Computed values

Formula, Space group, Case, Method, Remark, Result
TiCoSi, P-62m, -4.5% (0001) biaxial strain, PET-OMat-S (machine-learned potential), -, strain energy 48.50 meV/atom; average in-plane stress (σ_xx + σ_yy)/2 (tensile > 0) -14.39 GPa
Ta2O5, Cmmm, -3.6% (001) biaxial strain, PET-MAD-S 1.6 (machine-learned potential), -, strain energy 69.77 meV/atom; average in-plane stress (σ_xx + σ_yy)/2 (tensile > 0) -25.03 GPa
rutile TiO2, P42/mnm, -1.5% biaxial strain in the (110) plane, PET-MAD-S 1.6 (machine-learned potential), -, strain energy 9.174 meV/atom; average in-plane stress (σ_xx + σ_yy)/2 (tensile > 0) -9.703 GPa
ScGaAl2N4, P4mm, uniaxial [100] strain of -2%, DFT (PBEsol), -, strain energy 5.317 meV/atom; longitudinal stress in uniaxial tension (+) or compression (−) -9.132 GPa
Na2TiMoO6, R3, +3% (0001) biaxial strain, DFT (PBEsol), -, strain energy 14.24 meV/atom; average in-plane stress (σ_xx + σ_yy)/2 (tensile > 0) 6.577 GPa
Pd2Se3S, P21, "under biaxial strain of +1.5% in the (001) plane, other dimensions fixed", rev-vdW-DF2, doubtful, strain energy 5.656 meV/atom
BiSbSe3, -, "sheet, +1% uniaxial strain along a shortest lattice vector", DFT (PBE), -, strain energy 0.538 meV/atom; uniaxial stress (tension positive) 0.605 N/m
3C-SiC, -, +3.6% axial strain along [110] at fixed cross-section, MACE-MPA-0 (machine-learned potential), -, strain energy 19.53 meV/atom; longitudinal stress in uniaxial tension (+) or compression (−) 16.05 GPa
Zn7S4Se3, R3m, +2.4% (0001) biaxial strain, MACE-MPA-0 (machine-learned potential), -, strain energy 9.747 meV/atom; average in-plane stress (σ_xx + σ_yy)/2 (tensile > 0) 2.884 GPa
Cd2STe, P3m1, +1% uniaxial strain along [11-20], PET-OMAD-S+D3(BJ) (machine-learned potential), -, strain energy 0.342 meV/atom; longitudinal stress in uniaxial tension (+) or compression (−) 0.392 GPa
Cu3Au-type Ni3Mn, -, "under biaxial strain of +1% in the (111) plane, other dimensions fixed", MEAM (force field), -, strain energy 2.798 meV/atom; average in-plane stress (σ_xx + σ_yy)/2 (tensile > 0) 3.862 GPa
tausonite (SrTiO3), -, shear strain of +1.5% between the [110] and [001] directions, rigid-ion Morse (force field), -, strain energy 1.067 meV/atom; τ_shear 1.889 GPa
InGaPAs, P3m1, -1.6% biaxial strain in the (0001) plane, MACE-MPA-0 (machine-learned potential), -, strain energy 5.108 meV/atom; average in-plane stress (σ_xx + σ_yy)/2 (tensile > 0) -2.065 GPa
LuNi5, P6/mmm, uniaxial [1-100] strain of +2%, MACE-MPA-0 (machine-learned potential), -, strain energy 3.131 meV/atom; longitudinal stress in uniaxial tension (+) or compression (−) 3.719 GPa
Ta5Al2C3, R-3m, +2% biaxial strain in the (0001) plane, MACE-MPA-0 (machine-learned potential), -, strain energy 14.77 meV/atom; average in-plane stress (σ_xx + σ_yy)/2 (tensile > 0) 8.412 GPa
Ga7AlP2As6, R3, +2.4% biaxial strain in the (0001) plane, DFT (PBEsol), -, strain energy 10.64 meV/atom; average in-plane stress (σ_xx + σ_yy)/2 (tensile > 0) 3.453 GPa
W2Se3S, Cm, "under biaxial strain of +2.4% in the (001) plane, other dimensions fixed", r2SCAN+D3(BJ), -, strain energy 17.52 meV/atom; average in-plane stress (σ_xx + σ_yy)/2 (tensile > 0) 5.683 GPa
Mg2SSe, P-4m2, -1% (001) biaxial strain, r2SCAN+rVV10, -, strain energy 0.772 meV/atom; average in-plane stress (σ_xx + σ_yy)/2 (tensile > 0) -0.521 GPa
MgGeN2, P3m1, -0.75% (0001) biaxial strain, DFT (PBEsol), -, strain energy 1.615 meV/atom; average in-plane stress (σ_xx + σ_yy)/2 (tensile > 0) -2.476 GPa
In6P5As, C222, "under biaxial strain of +2.4% in the (001) plane, other dimensions fixed", DFT (PBEsol), -, strain energy 12.46 meV/atom; average in-plane stress (σ_xx + σ_yy)/2 (tensile > 0) 3.070 GPa
SnGeO4, P2/c, +2% (001) biaxial strain, rigid-ion Morse (force field), -, strain energy 10.57 meV/atom; average in-plane stress (σ_xx + σ_yy)/2 (tensile > 0) 7.707 GPa
high quartz (SiO2), -, uniaxial [0001] strain of +1%, DFT (PBEsol), -, strain energy 0.415 meV/atom; longitudinal stress in uniaxial tension (+) or compression (−) 1.002 GPa
SiGeO4, I41md, +2% axial strain along [001] at fixed cross-section, PET-MAD-S 1.6 (machine-learned potential), -, strain energy 6.540 meV/atom; longitudinal stress in uniaxial tension (+) or compression (−) 12.00 GPa
Ca4SnPbO8, P2/m, -1% (100) biaxial strain, r2SCAN meta-GGA, -, strain energy 2.426 meV/atom; average in-plane stress (σ_xx + σ_yy)/2 (tensile > 0) -2.654 GPa
thenardite (Na2SO4), Fddd, +3% axial strain along [100] at fixed cross-section, DFT-LDA, -, strain energy 2.735 meV/atom; longitudinal stress in uniaxial tension (+) or compression (−) 2.625 GPa
Ni3Cu3Sn2, Pmm2, -0.5% uniaxial strain along [001], MACE-MPA-0 (machine-learned potential), -, strain energy 0.122 meV/atom; longitudinal stress in uniaxial tension (+) or compression (−) -0.568 GPa
GeSSe, P3m1, -1.6% biaxial strain in the (0001) plane, PBE+D3(BJ), -, strain energy 5.526 meV/atom; average in-plane stress (σ_xx + σ_yy)/2 (tensile > 0) -2.701 GPa
Cd4Te3Se, P-43m, +1% (111) biaxial strain, SevenNet-l3i5 (machine-learned potential), -, strain energy 1.376 meV/atom; average in-plane stress (σ_xx + σ_yy)/2 (tensile > 0) 0.628 GPa
Ti2CuZnSi4, P-4m2, "+3.6% biaxial strain in the (110) plane, other dimensions held", PET-OMAD-S (machine-learned potential), -, strain energy 30.27 meV/atom; average in-plane stress (σ_xx + σ_yy)/2 (tensile > 0) 9.075 GPa
Ba2Ge, Pnma, uniaxial [100] strain of -1%, SevenNet-l3i5+D3(BJ) (machine-learned potential), -, strain energy 0.209 meV/atom; longitudinal stress in uniaxial tension (+) or compression (−) -0.170 GPa
Li3NbS4, P-43m, +1.5% (001) biaxial strain, optB88-vdW, -, strain energy 1.243 meV/atom; average in-plane stress (σ_xx + σ_yy)/2 (tensile > 0) 0.483 GPa
Pb5STe4, I4/mmm, +3% axial strain along [100] at fixed cross-section, PET-OMAD-S (machine-learned potential), -, strain energy 5.866 meV/atom; longitudinal stress in uniaxial tension (+) or compression (−) 1.913 GPa